- Pb2Mn2CrO9 (No. 2): r2SCAN+U per-atom electron population of the occupied Cr(3d) states 3.9, barycentre of the filled part of the Cr 3d band referenced to the valence band edge E_v -4.48 eV, per-atom electron population of the occupied O(2p) states 4.8, barycentre of the filled part of the O 2p band referenced to the valence band edge E_v -3.08 eV
- W2CuAl5 (No. 123): r2SCAN meta-GGA copper electric field gradient (V_zz) 3.76 ×10²¹ V/m², (V_xx − V_yy)/V_zz at the Cu site 0.00, Cu quadrupolar coupling magnitude 20.0 MHz, maximum copper nuclear quadrupole resonance (NQR) frequency 9.99 MHz
- Ca4LaAg5 (No. 123): r2SCAN meta-GGA bare plasma frequency ω_pl 4.51 eV, root-mean-square Fermi velocity 5.02 ×10⁵ m/s, ρ_0λ product 13.6 ×10⁻¹⁶ Ω m², lowest free-carrier plasma energy 3.85 eV, max. plasma freq. 4.81 eV, ρ_0λ along the best axis 11.8 ×10⁻¹⁶ Ω m²
- Pb2CuNpS5 (Cmc21): r2SCAN meta-GGA atomic volume 23.6 Å^3/atom
- BiMgO(PO4) (No. 14): r2SCAN shifted to the HSE06 gap long-wavelength limit of the optical refractive index n_∞ 1.87, high-frequency relative permittivity 3.50, refractive index n (λ = 589 nm) 1.90, long-wavelength Δn 0.049, Δn at 589 nm 0.052, Abbe number V_d 37
- CuV2Te4 (No. 6): r2SCAN meta-GGA mean Bader atomic volume of copper 16.3 Å³, mean Bader atomic volume of vanadium 11.9 Å³, mean Bader atomic volume of tellurium 33.8 Å³
- Ba6Y3Cu9O20 (No. 2): r2SCAN meta-GGA N(E_F) 0.14 per eV per atom
- BaRh2SnP (No. 107): r2SCAN meta-GGA optical reflectivity R at 450 nm 38 %, optical reflectivity R at 550 nm 44 %, optical reflectivity R at 633 nm 49 %, optical reflectivity R at 650 nm 48 %
- Y3RhIr2Zn2Sn (No. 38): r2SCAN meta-GGA unscreened Drude plasma frequency ħω_p 3.07 eV, minimum Drude plasma frequency over polarization directions 2.69 eV, position of the lowest plasmon resonance 14.66 eV, Q_LSP (−ε′/ε″) at 633 nm 0.12, solar absorptance at zero transmittance 40 %, VLT (10 nm film) 26 %
- Ta3SBr4Cl3 (P3m1): r2SCAN+rVV10 S quadrupolar coupling magnitude 2.07 MHz, maximum sulfur nuclear quadrupole resonance (NQR) frequency 1.03 MHz, chlorine electric field gradient (V_zz) -6.35 ×10²¹ V/m², (V_xx − V_yy)/V_zz at the Cl site 0.33, Cl quadrupolar coupling magnitude 12.5 MHz, maximum chlorine nuclear quadrupole resonance (NQR) frequency 6.39 MHz
- La2Bi7O14 (No. 1): HSE06 hybrid DFT largest unsigned sphere-projected magnetic moment among oxygen sites 0.18 Bohr magnetons
- MgPdAu2 (No. 123): r2SCAN meta-GGA electronic density of states N(E_F) with SO coupling 0.19 per eV per atom
- YRh3Ge2 (No. 74): r2SCAN meta-GGA volume-normalized absorption cross section of a small nanosphere in water (400–700 nm) 17 μm²/μm³, volume-normalized absorption cross section of a small nanosphere in water (700–1350 nm) 4.2 μm²/μm³
- Ni7Ge2Si (I4/mmm): r2SCAN meta-GGA first-neighbor distance r(Ni–Ge) 2.34 angstrom, shortest Ni–Ni bond length 2.42 angstrom, first-neighbor distance r(Ni–Si) 2.42 angstrom
- CaCr(PO4)2 (P-3): HSE06 hybrid DFT largest unsigned sphere-projected magnetic moment among chromium sites 1.72 Bohr magnetons
- MnMoN2 (No. 194): r2SCAN meta-GGA electron eff. mass (ab plane) 0.90 m₀, electron effective mass along c 0.56 m₀
- Li6NBr3 (Fm-3m): r2SCAN meta-GGA E above hull 60 meV/atom, atomization energy per atom 3.01 eV/atom, D_calc 2.73 g/cc
- AgPO3 (silver metaphosphate) (No. 14): r2SCAN shifted to the HSE06 gap n (E ∥ b, λ = 589 nm) 1.74, refractive index (589 nm, 35° from c) 1.75, refractive index n at 15° from [100] (λ = 589 nm) 1.80
- Sr2Pd3PtZn4 (No. 115): r2SCAN meta-GGA volume-normalized absorption cross section of a small nanosphere in water (400–700 nm) 27 μm²/μm³, volume-normalized absorption cross section of a small nanosphere in water (700–1350 nm) 4.2 μm²/μm³
- ZrMnRu2 (No. 123): r2SCAN meta-GGA per-atom electron population of the occupied Zr(4d) states 3.0, mean energy of the filled zirconium 4d states measured from the Fermi level -2.90 eV, per-atom electron population of the occupied Mn(3d) states 5.4, mean energy of the filled manganese 3d states measured from the Fermi level -2.87 eV, per-atom electron population of the occupied Ru(4d) states 7.4, mean energy of the filled ruthenium 4d states measured from the Fermi level -2.40 eV
- MgSnN (C2/m): r2SCAN+rVV10 volume-normalized absorption cross section of a small nanosphere in water (400–700 nm) 37 μm²/μm³, volume-normalized absorption cross section of a small nanosphere in water (700–1350 nm) 6.0 μm²/μm³
- AgCuO2 (No. 47): r2SCAN meta-GGA m(Ag) -0.03 Bohr magnetons, m(Cu) 0.18 Bohr magnetons
- K3TlSc2O6 (No. 12): r2SCAN meta-GGA first-neighbor distance r(Sc–O) 2.16 angstrom, first-neighbor distance r(Tl–O) 2.31 angstrom, first-neighbor distance r(K–O) 2.63 angstrom
- Rb2KUCl8 (No. 10): r2SCAN+U magnitude of the U spin magnetic moment with spin-orbit coupling 1.02 Bohr magnetons, net μ_spin (SOC) 0.93 μB per formula unit
- Hf6MoSb2 (No. 189): r2SCAN meta-GGA (remark: metallic, and in good metals electrons carry most of the heat) Pugh's ratio B/G 2.95, longitudinal wave velocity 3.84 km s⁻¹, S-wave velocity V_S 1.86 km s⁻¹, average speed of sound 2.09 km s⁻¹, Debye characteristic temperature 224 K, minimum lattice thermal conductivity 0.55 W/(m K)
- KEu(SeO4)2 (No. 2): r2SCAN meta-GGA formation energy from the elements -1.55 eV/atom
- Sr2I3Cl (No. 12): r2SCAN+rVV10 shifted to the HSE06 gap direct absorption edge (α = 1 μm⁻¹) 4.86 eV, calculated energy difference ΔE (absorption onset minus band gap) 0.13 eV, direct absorption edge (α = 10 μm⁻¹) 5.52 eV, coefficient of direct absorption for 589 nm light 0.00 per μm, ideal PCE at 0.5 μm absorber thickness (direct transitions only) 0.0 %
- Ca3MnSc3Se8 (No. 166): r2SCAN meta-GGA atomic volume 23.9 Å^3/atom
- Y2NiAl7 (I41md): r2SCAN meta-GGA partial DOS of Y 4d states at E_F per eV and Y atom 0.40, partial DOS of Ni 3d states at E_F per eV and Ni atom 0.17, partial DOS of Al 3p states at E_F per eV and Al atom 0.14
- NaCr5S8 (No. 8): r2SCAN meta-GGA calculated smallest direct gap 1.31 eV
- La5SnTe4 (No. 87): r2SCAN+rVV10 atomic volume 34.2 Å^3/atom
- YPd8Ga4 (I4/mmm): r2SCAN meta-GGA formation energy from the elements -0.69 eV/atom